compound & symmetry & theory & remark & formation energy [eV per atom] \\
\hline
Ta₃NiGe₂Si₂ & Pmm2, orthorhombic & rev-vdW-DF2 & doubtful: it includes the strain energy of another functional's geometry & -0.2 \\